Q: What does SevenNet-l3i5 (machine-learned potential) give for Ga_i[0] in YGa6 (space group P4/nbm) (supercell size: 28 atoms, chemical potential limit: Ga-rich)?
A: The formation energy is 0.52 eV.

Task: estimate the LDA result for CuAgCl8 (space group C2).
Answer: density of states within about 0.4 eV of the Fermi level 0.427 states/eV per atom

Q: What does WC give for CaYPt2 (110) (space group P4/mmm) (12.2 Å thick) (remark: doubtful: it includes the strain energy of another functional's geometry)?
A: The surface energy is 1.07 J/m2.

Task: estimate the MACE-MPA-0 (machine-learned potential) result for a neutral Pt vacancy in CoPtNiSi6 (space group P3m1) (36-atom cell, from the pure elements).
Answer: formation energy 2.61 eV